First-principles data

LiPbOI (C2/m), (010) surface, 4.1 Å film by GGA-PBE => E_surf 0.18 J m-2